Calculated properties

La4Mg3Ir2 (P2/m) by r²SCAN => theoretical Eg (with SOC) 0.00 eV